r²SCAN run on TaMoC (No. 62), partner: sapphire(0001) finished: work of adhesion on sapphire(0001) (r2SCAN) = 1.56 J/m^2, r2SCAN ratio of work of adhesion on sapphire(0001) to work of cohesion = 0.23, interfacial energy with sapphire(0001) (r2SCAN) = 3.73 J/m^2